Crystal & Space group & System & Theory & Remark & Result \\
\hline
A-La$_2$O$_3$ & - & carbon on the lanthanum site, net spin 2 μB at charge +3 and 1 μB at charge +2 & HSE06 hybrid DFT & the same atoms are lower as another defect & ΔQ (+3/+2) 3.65 amu^½ Å; largest atom displacement on changing charge state, +3/+2 0.27 Å \\
monoclinic (P21/c) Hf0.5Zr0.5O2 with Gd on 12.5% of the cation sites and F on 6.25% of the anion sites & - & stress-free, one quasi-random Hf14Zr14Gd4O60F4 cell & DFT (PBEsol) & not checked against measurements & total energy difference with respect to the polar Pca2_1 polymorph -45.0 meV per formula unit \\
a-InGaZnO (In:Ga:Zn = 1:3:6) & - & O atom (neighbours Ga at 1.79 Å (which has 4 O), Zn at 1.91 Å (4 O), Zn at 1.94 Å (4 O)), defect-free, quenched sample 6, 1 eV broadening, energy scale calibrated to ZnO's measured peak & r2SCAN with a full core hole & such values missed their lab check; a learned potential made the glass & leading-edge position of the O K-edge XAS at σ$_{abs}$ = 0.25 Mb 532.20 eV; O K-edge XAS centroid (528–548 eV) 538.67 eV; O K-edge absorption peak energy (single peak) 536.3 eV \\
Ga$_2$O$_3$ with an amorphous structure & - & Ga atom (with a share of the trapped electrons; neighbours O at 1.87, 1.94 and 1.98 Å; nearest metal Ga at 2.43 Å; 1.41 Å from the defect) at an O vacancy (charge 0; the missing O was bonded to 3 Ga; nearest metals Ga at 1.4 Å, Ga at 1.6 Å, Ga at 2.3 Å, Ga at 3.1 Å and Ga at 3.6 Å) & r2SCAN meta-GGA & such values missed their lab check; a learned potential made the glass; the sign means little, as η is near 1 & ⁷¹Ga C_Q 18.1 MHz; asymmetry parameter of the nuclear quadrupole interaction 0.93 \\
cubic RuAl & Pm$\bar{3}$m & one Br atom captured by the Ru monovacancy, Br next to 8 Al and 6 Ru, including the vacancy's formation, Br taken from HBr with release of H2, removed Ru referred to the pure element & r2SCAN+rVV10 on rescaled r2SCAN geometries & not checked against measurements & dissolution energy neglecting zero-point vibrations 3.90 eV; energy of dissolution (r2SCAN ZPVE included) 3.88 eV \\
2×1-reconstructed (100) face of silicon with each row consisting of identically oriented NH$_2$–Si–Si–H dimers & - & band of the Si-N stretch of NH2 bonded to Si (4 modes per cell), 1.2 nm² cell & DFT (PBEsol) & not checked against measurements & per-cell infrared absorption intensity for light polarized normal to the surface 40 km/mol \\
substitutional Ta on the Ti site 4.5 Å below the Si-terminated C49-TiSi$_2$(021) surface & - & axes a < c < b & rev-vdW-DF2 & the real surface would probably be partly covered by its own adatoms & perpendicular height of tantalum measured from the outermost atoms of the clean surface -4.45 Å; displacement Δr of Ta from its nominal lattice site 0.02 Å; Ta–Si nearest-neighbour distance 2.61 Å; Bader effective charge of Ta 0.82 e; largest shift in a host atom's position 0.04 Å \\
O vacancy with added NH near the interface of SiO2 on Si(001) (model 2) & - & 0.2 Å into the amorphous SiO2 from interface 1 & r2SCAN meta-GGA & one site in one model; shallow levels aren't counted & stable charge state throughout the Si band gap 0.00 e \\
reaction Ir(C2H4)2(acac)* → Ir(C2H4)(acac)* + C2H4* on Ir(211) precovered with 2.2 Si per nm² & - & 1.82 nm² cell, acac: acetylacetonate & harmonic transition-state theory on rev-vdW-DF2 & this method missed its lab check on clean surfaces' barriers; only an estimate, as no saddle converged; may be too fast, as any rise to the separated fragments isn't counted & log10 of the reactive uptake coefficient per gas-surface collision at T = 300 °C 0.0 \\
amorphous In-Ga-O with In:Ga = 2:1 & - & O atom (bonded to 3 In and 1 Ga at 1.85 to 2.33 Å), defect-free, quenched sample 6 & HSE06 on r2SCAN geometries & such values missed their lab check; a learned potential made the glass; the sign means little, as η is near 1 & C_Q (e²qQ/h) of ¹⁷O -3.29 MHz \\
V_Ga near the interface of Al$_2$SiO$_5$ with the (0001) face of GaN & - & 3.5 Å into the GaN from interface 1, the Ga face, (0001), of GaN against Al2SiO5, at a site bonded to 4 N & HISS & one site in one model; shallow levels aren't counted; the defect moves or rebonds away from this site; includes a wider rearrangement of the stack & lowest-energy charge state with the Fermi level at the GaN valence band edge 4 e; favored charge state under n-type-limit conditions, E$_F$ = E$_C$ of GaN -3 e \\
an O vacancy near the interface of amorphous HfO2 on amorphous Al2O3 & - & 0.9 Å into the amorphous HfO2 from interface 1 & r2SCAN meta-GGA & one site in one model; shallow levels aren't counted; the defect moves or rebonds away from this site; a lower structure may be missing & energetically favored charge state with the Fermi level at the top of the valence band of amorphous HfO$_2$ 2 e; equilibrium defect charge in the n-type limit, E$_F$ = E$_C$ of amorphous HfO$_2$ 0.00 e \\
hexagonal NbN & P$\bar{6}$m2 & interstitial chromium (Cr$_{i}$) diffusion & r2SCAN meta-GGA & - & net atomic charge of Cr from Bader analysis, lowest-energy state 0.23 e; m_Cr, lowest-energy state 0 μB; ΔV$_{rel}$ (ground state) 16.7 Å3; shortest Cr–N interatomic distance in the most stable configuration 1.71 Å \\
reaction N2H4* → 2 NH2* on Mo(110) precovered with 1.1 PhMe per nm² & - & 1.75 nm² cell & harmonic transition-state theory on optB88-vdW//rev-vdW-DF2 & the same calculation in rev-vdW-DF2 missed its lab check on clean surfaces' barriers & log10(k$_f$/s⁻¹) at 200 °C 11.7; log10(k$_f$/s⁻¹) at 300 °C 12.0; log10(k$_f$/s⁻¹) at 400 °C 12.3; log10 of the reverse rate constant in s⁻¹ at 300 °C, per site at unit coverages -13.0 \\
α-cristobalite SiO$_2$(101) with a single-silanol density of 4.9 nm⁻² & - & loss peak (mostly the O-H stretch of weakly hydrogen-bonded OH bonded to Si; the higher in wavenumber of 2 such) in the infrared difference spectrum (after less before, reacting groups only, field normal to the surface, 20 cm-1 line width) of the step O-HfI3* + H2S → O-HfI2(SH)* + HI (earlier: HfI4 binds at O-H and loses I as HI), 1.6 nm² cell & r2SCAN+rVV10 & not checked against measurements; the product may have lower forms & per-cell reduction in infrared intensity I$_{IR}$, from peak height as a single-line equivalent 2.3 km/mol \\
amorphous Ga-Zn oxide (Ga:Zn = 1:2) & - & Ga atom (bonded to 4 O; 3.59 Å from the defect) at an O vacancy with one H 2.6 Å away (charge -1; as H on metal; the missing O was bonded to 4 Zn; the metals nearest to the vacant site are Zn at 1.5 Å, Zn at 1.6 Å, Zn at 1.8 Å, Zn at 2.1 Å and Zn at 3.5 Å) & LAK on r2SCAN geometries & such values missed their lab check; a learned potential made the glass; metals trap two of the electrons, and in HSE06 such forms are almost never as stable as charge +1 & ⁷¹Ga C_Q 10.4 MHz \\